{"compound": "ZnC4H4Se4", "space_group": "C2", "method": "DFT (r2SCAN)", "D_calc [g cm⁻³]": 2.941, "mean distance to the closest neighbouring atom [Å]": 1.487, "a [Å]": 9.478, "b-axis length [Å]": 7.650, "length of lattice vector c [Å]": 7.814, "angle β between the conventional lattice vectors a and c [deg]": 120.3}